First-principles data

Ga2AlNAs2 in Cm, no. 8 by MACE-MPA-0 (machine-learned potential) => volume 19 Å³ per atom
Ni3Zn3Ga in R-3m, no. 166 by PBEsol => volume 13 Å³ per atom
Sr4Au6AlGa in Fmm2, no. 42 by PBEsol => volume 24 Å³ per atom
WIr2Al in P4/mmm, no. 123 by r2SCAN => volume 14 Å³ per atom
LaRhGa4SiGe in P4mm, no. 99 by PET-OMat-S (machine-learned potential) => volume 19 Å³ per atom
VCr3Rh20 in Fmm2 by PBEsol => volume 13 Å³ per atom
Co2PtAl4 in C2/m, no. 12 by PBEsol => volume 13 Å³ per atom
Mg3YLu3Co2 in Pm by r2SCAN => volume 23 Å³ per atom